Computed values

With mBEEF, we obtain for Mn2CoGe (F-43m) (pressure: 12 GPa) (remark: doubtful) a DOS near EF (about ±0.2 eV) of 0.424 states/eV per atom, a mean Fermi speed of 3.037 10⁵ m/s, a spin polarization near the Fermi level of 99.79 % and a maximum atom-resolved spin moment of 3.266 μB.
With r2SCAN, we obtain for ZrIr3Ge4 (Pm) a DOS near EF (about ±0.2 eV) of 0.401 states/eV per atom.
With LDA, we obtain for CoNiInSb (Pmn2_1) a DOS near EF (about ±0.2 eV) of 0.687 states/eV per atom.
Calculations on HfMnPtRh (F-43m) with LDA yield a DOS near EF (about ±0.2 eV) of 0.808 states/eV per atom, a mean Fermi speed of 4.519 10⁵ m/s, a spin polarization near the Fermi level of -20.20 % and a maximum atom-resolved spin moment of 3.771 μB.
Calculations on PuCoC2 (Amm2) (biaxially strained by +0.75% in the (001) plane) with LDA yield a DOS near EF (about ±0.2 eV) of 1.861 states/eV per atom, a mean Fermi speed of 0.810 10⁵ m/s, a spin polarization near the Fermi level of 85.42 % and a maximum atom-resolved spin moment of 4.683 μB.
With r2SCAN, we obtain for Ca4Mn3Zn (Pmm2) (pressure: 4.5 GPa) a DOS near EF (about ±0.2 eV) of 0.849 states/eV per atom, a spin polarization near the Fermi level of -34.16 % and a maximum atom-resolved spin moment of 4.005 μB.
With HSE06, we obtain for IrCu4Ag (P3m1) (+1% uniaxial strain along [11-20]) (remark: doubtful: the average over energy may be far from the value at the Fermi level itself, and can even change the other way) a DOS near EF (about ±0.2 eV) of 0.376 states/eV per atom.
With r2SCAN+rVV10, we obtain for MoReTe4 (P-6m2) a DOS near EF (about ±0.2 eV) of 0.558 states/eV per atom.